DFT results

Compound, Space group, Case, Method, Surface energy [J/m²]
Ti13Sn8N7, R3m, (0001) slab, DFT (r2SCAN), 0.37